| Compound | Symmetry | Case | Functional | Specific surface energy [J m-2] |
|---|---|---|---|---|
| Y$_2$RhSn (1 0 0) | P2$_1$/m | 5.8 Å film | r²SCAN+D3(BJ) | 1.3 |